Task: estimate the r2SCAN result for intermetallic CaMg<sub>14</sub>Cu (Amm2).
Answer: volume 22.7 A^3/atom

Task: estimate the r2SCAN result for SrRuGa3 (C2/m).
Answer: calculated band-gap energy 0.00 eV

Q: What does r2SCAN give for intermetallic V<sub>3</sub>Ni<sub>12</sub>Al (P-6m2)?
A: The volume is 10.9 A^3/atom.

Q: What does r2SCAN give for Y2Ta2GeSi (P4mm)?
A: The net spin moment is 0.22 μB per atom.

Task: estimate the r2SCAN+rVV10 shifted to the HSE06 gap result for NaGdTe<sub>2</sub> (sodium gadolinium telluride) (R-3m).
Answer: static index of refraction (electronic only) 2.64, clamped-ion dielectric permittivity ε(∞) 6.98, refractive index at 589 nm 3.06, zero-frequency electronic birefringence Δn(0) 0.182, refractive-index anisotropy at 589 nm 0.414 and photon energy at which the direct absorption coefficient reaches 1 μm⁻¹ 2.19 eV

Q: What does r2SCAN give for stannite Cu2ZnSiS4 (I-42m)?
A: The electron effective mass m<sub>n</sub>* (density of states) is 0.25 m₀, the N<sub>c</sub> at room temperature is 3.2e+18 per cm³, the energy offset of the second conduction band from the first is 0.56 eV, the hole mass is 0.99 m₀, the density of states effective mass of holes is 1.8 m₀ and the effective density of states in the valence band at room temperature is 6.2e+19 per cm³.

Task: estimate the r2SCAN result for Mg17Zn11Si (Cm).
Answer: Zn–Si nearest-neighbor distance 2.55 Å, first-neighbor distance r(Zn–Zn) 2.58 Å, Mg–Zn nearest-neighbor distance 2.77 Å, Mg–Si nearest-neighbor distance 2.79 Å and first-neighbor distance r(Mg–Mg) 2.94 Å

Q: What does r2SCAN+rVV10 give for Sr5LaSe6 (C2/m)?
A: The unscreened Drude plasma energy is 2.60 eV, the first (lowest) plasmon energy is 1.13 eV, the width of the transparency window above the plasmon is 2.35 eV, the fraction of incident sunlight absorbed by an opaque specimen is 78 %, the daylight transmittance of a 10 nm film is 94 % and the bandwidth of hyperbolic dispersion is 0.00 eV.

Task: estimate the r2SCAN shifted to the HSE06 gap + SOC result for Bi3TiSbO9 (P21).
Answer: index of refraction for c-polarized light (589 nm) 2.38, refractive index at 589 nm for light polarized along b 2.40 and refractive index at 589 nm normal to the bc plane 2.43

Q: What does r2SCAN give for CrMnB<sub>4</sub> (chromium manganese boride) (Immm)?
A: The interband part of Im ε(ω) at a photon energy of 3 eV is 16 and the interband part of Im ε(ω) at a photon energy of 5 eV is 7.3.

Q: What does r2SCAN give for TiNiZn (Cmcm)?
A: The plasma frequency ω<sub>p</sub> is 2.95 eV, the r.m.s. Fermi speed is 2.95 ×10⁵ m/s, the ρ·λ is 18.9 ×10⁻¹⁶ Ω m², the smallest principal plasma frequency is 2.78 eV, the ħω_p (max) is 3.08 eV and the ρ × λ (best axis) is 17.8 ×10⁻¹⁶ Ω m².

Task: estimate the r2SCAN+rVV10 result for La<sub>4</sub>CoPdI<sub>2</sub> (lanthanum cobalt palladium iodide) (P2/m).
Answer: plasma frequency ω<sub>p</sub> 2.26 eV, r.m.s. Fermi speed 3.19 ×10⁵ m/s, ρ·λ 33.2 ×10⁻¹⁶ Ω m², smallest principal plasma frequency 0.76 eV, ħω_p (max) 3.52 eV and ρ × λ (best axis) 13.9 ×10⁻¹⁶ Ω m²